Calculations on Ba₂CuF₆ in C2/m with r2SCAN yield a net magnetic moment of 0.00 μB per atom.